Calculated properties

[r2SCAN] cubic YIn3O3 in I4132: calculated bandgap energy = 0.00 eV